DFT results

r²SCAN gives scandium-doped wurtzite AlN (16.7% of cation sites) ((0001) film at +2% biaxial strain, one quasi-random Al40Sc8N48 cell) (remark: the same calculation in r2SCAN+rVV10 missed its lab check) an ordinary component of the high-frequency dielectric tensor, E ⊥ c of 4.62 and an ε∞ (E ∥ c) of 4.84.
HSE gives wurtzite AlN:Mg,Zr (12.5 cation% Mg, 12.5 cation% Zr, substituted only in every second basal plane) (stress-free, Al36Mg6Zr6N48 cell) (remark: the same calculation in r2SCAN+rVV10 missed its lab check) an ordinary component of the high-frequency dielectric tensor, E ⊥ c of 4.62 and an ε∞ (E ∥ c) of 4.75.
GGA-PBEsol gives wurtzite-structure GaN containing 8.33 at.% calcium and 8.33 at.% zirconium relative to total cations ((0001) film at -2% biaxial strain, one quasi-random Ga40Ca4Zr4N48 cell) (remark: the same calculation in r2SCAN+rVV10 missed its lab check) an ordinary component of the high-frequency dielectric tensor, E ⊥ c of 6.15 and an ε∞ (E ∥ c) of 6.46.
r2SCAN+rVV10 predicts that wurtzite Al0.67Sc0.33N with Y on 8.33% of the cation sites ((0001) film at +1% biaxial strain, one quasi-random Al28Sc16Y4N48 cell) (remark: this method missed its lab check) has an ordinary component of the high-frequency dielectric tensor, E ⊥ c of 5.23 and an ε∞ (E ∥ c) of 5.44.
GGA-PBEsol gives wurtzite Al0.75Sc0.25N with Ti on 12.5% of the cation sites and compensating vacancies on 4.17% of the cation sites (stress-free, one quasi-random Al28Sc12Ti6N48 cell) (remark: the same calculation in r2SCAN+rVV10 missed its lab check) an ordinary component of the high-frequency dielectric tensor, E ⊥ c of 5.92 and an ε∞ (E ∥ c) of 6.47.
GGA-PBEsol predicts that wurtzite-type Al0.75Sc0.25N doped with titanium on 8.33% of the cation sites and carbon on 8.33% of the anion sites (stress-free, one quasi-random Al32Sc12Ti4C4N44 cell) (remark: the same calculation in r2SCAN+rVV10 missed its lab check) has an ordinary component of the high-frequency dielectric tensor, E ⊥ c of 5.86 and an ε∞ (E ∥ c) of 6.40.
r²SCAN predicts that wurtzite GaN with Nd on 4.17% of the cation sites (stress-free, one quasi-random Ga46Nd2N48 cell) (remark: the same calculation in r2SCAN+rVV10 missed its lab check) has an ordinary component of the high-frequency dielectric tensor, E ⊥ c of 5.57 and an ε∞ (E ∥ c) of 5.71.
GGA-PBEsol gives wurtzite-structure GaN containing 16.7 at.% zinc and 16.7 at.% tin relative to total cations (stress-free, one quasi-random Ga32Zn8Sn8N48 cell) (remark: the same calculation in r2SCAN+rVV10 missed its lab check; the gap is narrow, which makes responses unsure) an ordinary component of the high-frequency dielectric tensor, E ⊥ c of 7.32 and an ε∞ (E ∥ c) of 7.51.
r2SCAN+rVV10 gives wurtzite-structure AlN containing 12.5 at.% calcium and 12.5 at.% silicon relative to total cations (stress-free, one quasi-random Al36Ca6Si6N48 cell) (remark: this method missed its lab check) an ordinary component of the high-frequency dielectric tensor, E ⊥ c of 4.43 and an ε∞ (E ∥ c) of 4.55.
LDA predicts that wurtzite Al0.67Sc0.33N with Ga on 16.7% of the cation sites ((0001) film at -3% biaxial strain, one quasi-random Al24Sc16Ga8N48 cell) (remark: the same calculation in r2SCAN+rVV10 missed its lab check) has an ordinary component of the high-frequency dielectric tensor, E ⊥ c of 5.53 and an ε∞ (E ∥ c) of 5.76.
r²SCAN predicts that wurtzite Al0.75Sc0.25N doped with Zr (6.25% of cation sites), charge-compensated by cation vacancies (2.08% of cation sites) ((0001) film at 0% biaxial strain, one quasi-random Al32Sc12Zr3N48 cell) (remark: the same calculation in r2SCAN+rVV10 missed its lab check) has an ordinary component of the high-frequency dielectric tensor, E ⊥ c of 5.02 and an ε∞ (E ∥ c) of 5.30.
r2SCAN+rVV10 gives wurtzite-type Al0.67Sc0.33N doped with beryllium on 2.08% of the cation sites and oxygen on 2.08% of the anion sites (stress-free, one quasi-random Al31Sc16BeN47O cell) (remark: this method missed its lab check) an ordinary component of the high-frequency dielectric tensor, E ⊥ c of 4.93 and an ε∞ (E ∥ c) of 5.18.
r2SCAN+rVV10 gives wurtzite AlN with Lu on 8.33% of the cation sites ((0001) film at +3% biaxial strain, one quasi-random Al44Lu4N48 cell) (remark: this method missed its lab check) an ordinary component of the high-frequency dielectric tensor, E ⊥ c of 4.49 and an ε∞ (E ∥ c) of 4.65.
GGA-PBEsol gives wurtzite Al0.67Sc0.33N with Ga on 8.33% of the cation sites ((0001) film at -1% biaxial strain, one quasi-random Al28Sc16Ga4N48 cell) (remark: the same calculation in r2SCAN+rVV10 missed its lab check) an ordinary component of the high-frequency dielectric tensor, E ⊥ c of 5.48 and an ε∞ (E ∥ c) of 5.77.
GGA-PBEsol gives lutetium-doped wurtzite GaN (8.33% of cation sites) ((0001) film at +3% biaxial strain, one quasi-random Ga44Lu4N48 cell) (remark: the same calculation in r2SCAN+rVV10 missed its lab check) an ordinary component of the high-frequency dielectric tensor, E ⊥ c of 6.30 and an ε∞ (E ∥ c) of 6.34.
r²SCAN predicts that wurtzite GaN with Ge on 12.5% of the cation sites and compensating vacancies on 4.17% of the cation sites (stress-free, one quasi-random Ga40Ge6N48 cell) (remark: the same calculation in r2SCAN+rVV10 missed its lab check) has an ordinary component of the high-frequency dielectric tensor, E ⊥ c of 5.39 and an ε∞ (E ∥ c) of 5.54.
r²SCAN gives wurtzite AlN with Ca on 8.33% of the cation sites and Zr on 8.33% of the cation sites ((0001) film at -2% biaxial strain, one quasi-random Al40Ca4Zr4N48 cell) (remark: the same calculation in r2SCAN+rVV10 missed its lab check) an ordinary component of the high-frequency dielectric tensor, E ⊥ c of 4.65 and an ε∞ (E ∥ c) of 4.88.
GGA-PBEsol predicts that erbium-doped wurtzite AlN (8.33% of cation sites) (stress-free, one quasi-random Al44Er4N48 cell) (remark: the same calculation in r2SCAN+rVV10 missed its lab check) has an ordinary component of the high-frequency dielectric tensor, E ⊥ c of 4.83 and an ε∞ (E ∥ c) of 5.05.
r2SCAN+rVV10 gives wurtzite Zn0.67Mg0.33O doped with Al (8.33% of cation sites), charge-compensated by cation vacancies (4.17% of cation sites) (stress-free, one quasi-random Zn26Mg16Al4O48 cell) (remark: this method missed its lab check) an ordinary component of the high-frequency dielectric tensor, E ⊥ c of 3.47 and an ε∞ (E ∥ c) of 3.54.
LDA gives wurtzite ZnO with Na on 4.17% of the cation sites and Ga on 4.17% of the cation sites (stress-free, one quasi-random Zn44Na2Ga2O48 cell) (remark: the same calculation in r2SCAN+rVV10 missed its lab check) an ordinary component of the high-frequency dielectric tensor, E ⊥ c of 4.90 and an ε∞ (E ∥ c) of 4.95.
r2SCAN+rVV10 gives wurtzite ZnO doped with Ga (4.17% of cation sites), charge-compensated by cation vacancies (2.08% of cation sites) (stress-free, one quasi-random Zn45Ga2O48 cell) (remark: this method missed its lab check) an ordinary component of the high-frequency dielectric tensor, E ⊥ c of 4.32 and an ε∞ (E ∥ c) of 4.37.
GGA-PBEsol predicts that wurtzite-structure ZnO containing 8.33 at.% lithium and 8.33 at.% gallium relative to total cations (stress-free, one quasi-random Zn40Li4Ga4O48 cell) (remark: the same calculation in r2SCAN+rVV10 missed its lab check) has an ordinary component of the high-frequency dielectric tensor, E ⊥ c of 4.97 and an ε∞ (E ∥ c) of 5.00.
LDA gives wurtzite GaN with La on 33.3% of the cation sites ((0001) film at +1% biaxial strain, one quasi-random Ga32La16N48 cell) (remark: the same calculation in r2SCAN+rVV10 missed its lab check) an ordinary component of the high-frequency dielectric tensor, E ⊥ c of 7.54 and an ε∞ (E ∥ c) of 7.44.
LDA predicts that wurtzite-structure AlN containing 12.5 at.% lithium and 12.5 at.% phosphorus relative to total cations (stress-free, one quasi-random Al36Li6P6N48 cell) (remark: the same calculation in r2SCAN+rVV10 missed its lab check) has an ordinary component of the high-frequency dielectric tensor, E ⊥ c of 4.75 and an ε∞ (E ∥ c) of 5.01.
LDA gives oxygen-doped wurtzite GaN (6.25% of the anion sites) with 2.08% compensating cation vacancies (stress-free, Ga47N45O3 cell) (remark: the same calculation in r2SCAN+rVV10 missed its lab check) an ordinary component of the high-frequency dielectric tensor, E ⊥ c of 5.52 and an ε∞ (E ∥ c) of 5.68.
GGA-PBEsol gives lutetium-doped wurtzite AlN (33.3% of cation sites) ((0001) film at -3% biaxial strain, one quasi-random Al32Lu16N48 cell) (remark: the same calculation in r2SCAN+rVV10 missed its lab check) an ordinary component of the high-frequency dielectric tensor, E ⊥ c of 5.52 and an ε∞ (E ∥ c) of 5.66.
GGA-PBEsol predicts that scandium-doped wurtzite AlN (41.7% of cation sites) ((0001) film at +2% biaxial strain, one quasi-random Al28Sc20N48 cell) (remark: the same calculation in r2SCAN+rVV10 missed its lab check) has an ordinary component of the high-frequency dielectric tensor, E ⊥ c of 5.69 and an ε∞ (E ∥ c) of 6.18.
HSE predicts that wurtzite-type Al0.75Sc0.25N doped with magnesium on 2.08% of the cation sites and oxygen on 2.08% of the anion sites (stress-free, one quasi-random Al35Sc12MgN47O cell) (remark: the same calculation in r2SCAN+rVV10 missed its lab check) has an ordinary component of the high-frequency dielectric tensor, E ⊥ c of 4.58 and an ε∞ (E ∥ c) of 4.75.
r²SCAN gives wurtzite GaN in which Be replaces 12.5% of the cations and 4.17% of the N sites are left vacant for charge compensation (stress-free, one quasi-random Ga42Be6N46 cell) (remark: the same calculation in r2SCAN+rVV10 missed its lab check) an ordinary component of the high-frequency dielectric tensor, E ⊥ c of 5.30 and an ε∞ (E ∥ c) of 5.42.
HSE predicts that yttrium-doped wurtzite AlN (16.7% of cation sites) with dopants only in alternate basal planes (stress-free, Al40Y8N48 cell) (remark: the same calculation in r2SCAN+rVV10 missed its lab check) has an ordinary component of the high-frequency dielectric tensor, E ⊥ c of 4.62 and an ε∞ (E ∥ c) of 4.63.
r2SCAN+rVV10 gives wurtzite-structure AlN containing 16.7 at.% magnesium and 16.7 at.% titanium relative to total cations (stress-free, one quasi-random Al32Mg8Ti8N48 cell) (remark: this method missed its lab check) an ordinary component of the high-frequency dielectric tensor, E ⊥ c of 4.95 and an ε∞ (E ∥ c) of 5.26.
r2SCAN+rVV10 predicts that gadolinium-doped wurtzite AlN (33.3% of cation sites) ((0001) film at -3% biaxial strain, one quasi-random Al32Gd16N48 cell) (remark: this method missed its lab check) has an ordinary component of the high-frequency dielectric tensor, E ⊥ c of 5.49 and an ε∞ (E ∥ c) of 5.53.